Computed values

| compound | space group | case | method | distance from P to O (the nearest O among the neighbors of P and of its starting site) [Å] | stretching force constant between P and O (the nearest O among the neighbors of P and of its starting site) [eV/Å²] | distance from P to Ga (the nearest Ga among the neighbors of P and of its starting site) [Å] | stretching force constant between P and Ga (the nearest Ga among the neighbors of P and of its starting site) [eV/Å²] | distance from P to Ga (the 2nd to 3rd nearest Ga among the neighbors of P and of its starting site) [Å] | stretching force constant between P and Ga (the 2nd to 3rd nearest Ga among the neighbors of P and of its starting site) [eV/Å²] |
|---|---|---|---|---|---|---|---|---|---|
| ZnInGaO4 | R3m | P on O's site, ordered model, (3 Ga + 1 Zn)-coordinated O site, charge +1, P relaxed off the site | r2SCAN | 1.66 | 19.3 | 2.15 | 16.2 | 2.29 | 9.7 |